Simulation summary

| Compound | Space group | System | Functional | Remark | E_f [eV] |
|---|---|---|---|---|---|
| ordered In0.5AlGa0.5O3 | #146 | point defect V_Ga[0], 40-atom supercell, referenced to the pure elements | PET-OMat-S (machine-learned potential) | - | 8.5 |
| MnFeNi | #156 | point defect Mn_Fe[0], 27-atom supercell, referenced to the pure elements | MACE-MPA-0 (machine-learned potential) | - | -0.2 |
| ordered In0.6Ga0.4As0.6Sb0.4 | #8 | point defect V_Sb[0] (next to 4 In), 30-atom supercell, referenced to the pure elements | r²SCAN | - | 1.6 |
| ordered Hf0.5Zr0.5O2 | #115 | point defect V_Zr[0], 24-atom supercell, referenced to the pure elements | MACE-MPA-0 (machine-learned potential) | - | 15.6 |
| In2Ga2AlAs5 | Cm | neutral As vacancy (next to 3 Ga and 1 In), 30-atom cell, from the pure elements | r²SCAN | - | 3.3 |
| ordered Ta0.5Nb0.5C | #187 | point defect V_Ta[0], 36-atom supercell, referenced to the pure elements | AM05 | doubtful: it includes the strain energy of another functional's geometry | 4.6 |
| ordered Ta0.5Nb0.5STe | #187 | point defect V_Te[0], 24-atom supercell, referenced to the pure elements | PBE+D3(BJ) | - | 1.9 |
| GaAlNP | R3m | neutral P-on-Al antisite, 28-atom cell, from the pure elements | PBE | - | 1.7 |
| rock-salt SrSe | Fm-3m | neutral Se vacancy, 32-atom cell, Se-rich | PBE+D3(BJ) | doubtful: it includes the strain energy of another functional's geometry | 4.8 |
| ordered Sr0.5Ca0.5ZrAl4 | #8 | point defect Al_Zr[0] (next to 12 Al, 1 Sr and 3 Zr), 36-atom supercell, referenced to the pure elements | PET-OMAD-S (machine-learned potential) | - | 1.9 |
| ordered Sn0.25Ge0.75S0.25Se0.75 | #6 | point defect V_Ge[0] (next to 1 S and 2 Se), 32-atom supercell, referenced to the pure elements | rVV10 | - | 1.8 |
| θ-Al2O3 | C2/m | neutral Al vacancy (6-fold site), 30-atom cell, O-rich | MACE-MPA-0+D3(BJ) (machine-learned potential) | - | 4.9 |
| ordered In0.25Al0.75P | #121 | point defect In_Al[0] (site 2 of 2), 32-atom supercell, referenced to the pure elements | RPBE | doubtful: it includes the strain energy of another functional's geometry | 1.3 |
| In2SiS | #160 | point defect V_S[0], 28-atom supercell, referenced to the pure elements | LDA | - | 2.3 |
| Sn2PtS6 | #164 | point defect Sn_Pt[0], 36-atom supercell, referenced to the pure elements | PBE | doubtful: it includes the strain energy of another functional's geometry | -0.1 |
| ordered Hf0.75Ti0.25N | #221 | point defect H_i[0], 32-atom supercell, referenced to the pure elements | r²SCAN | - | 1.6 |